VV⁰ (side C) in cubic SiC at strain ε = (+2, +2, +2)%
functional: ΔSCF r²SCAN
zero-phonon line: 0.8547 eV